GGA-PBEsol gives tetragonal Cd₂Au₂InSn [P-4m2] (remark: doubtful) an energy of mixing from CdAuSn and CdAuIn in the F-43m structure of 2.664 meV/atom.